At the r2SCAN+SOC level, a neutral vacant Zn site (site 1 of 3) in Ba4Zn3Ge (Pmm2) (periodic cell with 32 atoms) shows a density of states N(E) averaged over approximately EF ± 0.4 eV of 0.870 states/eV per atom. At the HSE06 level, Sc8Si3Te4Se (R-3m) shows a density of states N(E) averaged over approximately EF ± 0.4 eV of 0.271 states/eV per atom. At the LDA level, a neutral vacant Sn site (site 2 of 2) in beta-LiSn (I41/amd) (periodic cell with 24 atoms) shows a density of states N(E) averaged over approximately EF ± 0.4 eV of 0.281 states/eV per atom. According to r²SCAN, neutral antisite In on the Cu sublattice (site 2 of 4) in HfCu8In3 (P1) (periodic cell with 36 atoms) has a density of states N(E) averaged over approximately EF ± 0.4 eV of 0.312 states/eV per atom. At the N12 level, a Sb substitutional on Si in Mn5Si3 (P63/mcm) (16.7% Sb-doped) shows a density of states N(E) averaged over approximately EF ± 0.4 eV of 0.965 states/eV per atom, a spin polarization near the Fermi level of 0.75 %, a net μ_spin per cell of 20.5 μB and a max. atomic spin moment ms of 3.088 μB. At the HSE12 level, a neutral Co-on-Zr antisite in Zr3Ti3CoSe2 (P31m) (27-atom cell) shows a density of states N(E) averaged over approximately EF ± 0.4 eV of 0.462 states/eV per atom. According to r²SCAN, Pd10InHgSe2 (I4/mmm) has a density of states N(E) averaged over approximately EF ± 0.4 eV of 0.340 states/eV per atom and a ΔH_mix relative to Pd5InSe (P4/mmm) and Pd5HgSe (P4/mmm) of -3.860 meV/atom. At the PBEsol level, a neutral vacant Hf site in Y2HfZrN4 (P2/m) (periodic cell with 64 atoms) (remark: doubtful) shows a density of states N(E) averaged over approximately EF ± 0.4 eV of 0.157 states/eV per atom.